First-principles data

C-type Y2O3, Sc at the Y position, Y sublattice position coordinated by 6 O atoms, mean separation 2.28 Å, total spin magnetization 1 μB (charge state +1), 0 μB (charge state 0) | HISS (remark: the host itself traps this carrier about as well; this method missed its lab check) | (+/0) CTL above the VBM 0.76 eV | (+/0) CTL below the CBM 5.66 eV
Al3GaP4 (#215), O interstitial defect, ordered alloy | DD-RSH-CAM (remark: a lower state may be missing; this method missed its lab check) | (0/2−) CTL above the VBM 1.78 eV | (0/2−) CTL below the CBM 0.68 eV
4H-SiC, P at the Si position paired with Be at the Si position, ground-state configuration in each charge state | hybrid DFT (HSE06) (remark: not checked against measurements) | (0/−) CTL above the VBM 0.78 eV | pressure coefficient of the (0/-1) charge transition level with respect to the valence band edge -4 meV/GPa | pressure coefficient of the depth of the (0/-1) charge transition level below the conduction band edge 7 meV/GPa
Zn3MgSe4 (#215), C at the Se position, ordered alloy | DD-RSH-CAM (remark: a charge may not be stable) | (+/0) CTL above the VBM 0.83 eV | (+/0) CTL below the CBM 2.54 eV
hexagonal GaN, Li at the Ga position paired with Al at the Ga position, net magnetization 1 μB (q = -1), 0 μB (q = -2) | DD-r²SCAN | (−/2−) CTL above the VBM 1.45 eV | (−/2−) CTL below the CBM 2.24 eV
zinc-blende GaAs, Ga-on-As antisite defect, net magnetization 0 μB (q = 0), 1 μB (q = -1) | DD-r²SCAN (remark: the spin is unsure) | (0/−) CTL above the VBM 0.39 eV | (0/−) CTL below the CBM 0.96 eV
an extra Cr atom in amorphous InGaZnO4, mean over cells' lowest sites | DD-PBE0 on r²SCAN geometries (remark: not checked against measurements; a learned potential made the glass) | (4+/3+) CTL above the VBM 1.14 eV
α-Al2O3, Tc at the Al position, net magnetization 1 μB (q = +3), 2 μB (q = +2) | hybrid DFT (HSE06) | (3+/2+) CTL above the VBM 0.31 eV | (3+/2+) CTL below the CBM 7.81 eV
corundum-type Ga2O3, Ag interstitial defect | DD-RSH-CAM (remark: a lower state may be missing; less sure for a partly filled d or f shell; the host's gap may be too wide; this method missed its lab check) | (3+/2+) CTL above the VBM 2.20 eV | (3+/2+) CTL below the CBM 3.69 eV | (2+/+) CTL above the VBM 2.61 eV | (2+/+) CTL below the CBM 3.28 eV
2H-MoSe2, Co at the Mo position | G0W0 from r²SCAN + r²SCAN+rVV10 relaxation energies (remark: less sure for a partly filled d or f shell; not converged with the cell's size; not checked against measurements) | (+/0) CTL above the VBM 0.19 eV
ZrHfO4 (#7), Ag at the Hf position, net magnetization 1 μB (q = 0), 0 μB (q = -1) | HISS (remark: this method missed its lab check) | (0/−) CTL above the VBM 1.59 eV | (0/−) CTL below the CBM 4.90 eV
interstitial O in amorphous In-Ga-O with an In/Ga atomic ratio of 1/1, where the defect of charge 0 is a peroxide species, first O coordinated to Ga at 1.90 Å and In at 2.18 and 2.53 Å, second to In at 2.13 and 2.43 Å | HSE06 (relaxed in HSE06) (remark: a learned potential made the glass; not checked against measurements, and a related check on crystals missed; one site in one model) | (0/2−) CTL above the VBM 1.47 eV
alpha-quartz GeO2 (#152), Al at the Ge position, total magnetic moment 2 μB for q = +1 and 1 μB for q = 0, metastable configuration at q = 0 | hybrid DFT (HSE06) | (+/0) CTL above the VBM 0.61 eV | (+/0) CTL below the CBM 4.97 eV
Ge-I, As–vacancy pair, net magnetization 1 μB (q = 0), 0 μB (q = -1) | HISS (remark: the spin is unsure; this method missed its lab check) | (0/−) CTL above the VBM 0.40 eV | (0/−) CTL below the CBM 0.66 eV
Al4Sb3As (#215), Ba at the Al position, ordered alloy | r²SCAN+rVV10 with HSE06 band edges (remark: not converged with the cell's size; spin-orbit coupling matters here, and is left out; this method missed its lab check) | (+/0) CTL above the VBM 0.17 eV | (+/0) CTL below the CBM 1.25 eV
BiSbTe3 (#10), Ga at the Bi position, ordered alloy | DD-RSH-CAM (remark: an unsure finite-size correction; spin-orbit coupling matters here, and is left out; a charge may not be stable; a lower state may be missing; this method missed its lab check) | (0/2−) CTL above the VBM 0.32 eV | (0/2−) CTL below the CBM 0.15 eV
GeSi3 (#115), Nb at the Si position, ordered alloy, Wyckoff 2g, site coordination 2 Si + 2 Ge, d_avg = 2.38 Å | DD-RSH-CAM (remark: less sure for a partly filled d or f shell; a charge may not be stable; this method missed its lab check) | (+/0) CTL above the VBM 0.47 eV | (+/0) CTL below the CBM 0.39 eV | (0/−) CTL above the VBM 0.50 eV
an extra Tl atom in fluorosilicate glass (SiOF) with 7% F, mean over cells' lowest sites | HSE06 on r²SCAN geometries (remark: not checked against measurements; the glass is a bond-switching model; a charge between them is left out, as it didn't stay on the guest; inside a band) | (3+/+) CTL above the VBM -0.99 eV
wurtzite AlN (P63mc), W on Al's site, net spin 3 μB at charge 0 and 4 μB at charge -1 | DFT (r2SCAN) (remark: the spin is unsure; this method missed its lab check) | (0/−) CTL above the VBM 4.03 eV | (0/−) CTL below the CBM 0.88 eV
zinc-blende ZnSe (#216), vacant Se site, net magnetization 0 μB (q = +2), 1 μB (q = +1) | DD-r²SCAN (remark: one charge is never the lowest (negative U)) | (2+/+) CTL above the VBM 2.06 eV | (2+/+) CTL below the CBM 0.75 eV
bixbyite In2O3 (Ia-3), Hg on In's site, on the In site with 6 O neighbours at a mean 2.19 Å, net spin 0 μB at charge +1 and 1 μB at charge 0 | DD-r²SCAN | (+/0) CTL above the VBM 1.23 eV | (+/0) CTL below the CBM 2.29 eV
Zn4SeS3 (#215), Pd at the Zn position, ordered alloy | hybrid DFT (HSE06) (remark: less sure for a partly filled d or f shell; a charge may not be stable; the host's gap may be too narrow) | (−/2−) CTL above the VBM 2.74 eV | (−/2−) CTL below the CBM 0.30 eV
GeAsSe (#52), B interstitial defect | G0W0 from r²SCAN + r²SCAN+rVV10 relaxation energies (remark: a lower state may be missing; a charge may not be stable; not converged with the cell's size; not checked against measurements) | (0/−) CTL above the VBM 1.53 eV | (−/2−) CTL above the VBM 2.23 eV
wurtzite BeO (P63mc), B on Be's site next to interstitial H, in its lowest form at each charge | DD-r²SCAN (remark: the pair may not be bound; not checked against measurements) | (2+/0) CTL above the VBM 5.72 eV | pressure coefficient of the (+2/0) charge transition level with respect to the valence band edge 3 meV/GPa | pressure coefficient of the depth of the (+2/0) charge transition level below the conduction band edge 48 meV/GPa